Simulation summary

Within r2SCAN on r2SCAN+rVV10 geometries, a surface N atom (bonded to 2 Si, and to Hf of the adsorbate; level with the adsorbate-free surface's top heavy atom; one of 2 alike) beside reacted HfCl4 (split into Cl2Hf (on N and Si) and 2 × Cl (on Si)) on bare (10-10)-oriented β-Si3N4 surface (coverage 0.76 per nm²) (remark: other products may be lower) is found to have a ground-state partial charge on N from Bader analysis of -2.04 e, a Bader charge of N with the core hole (hole charge included) of -1.58 e and a CLS_max − CLS_min for N 1s over like atoms (initial state) of 0.10 eV.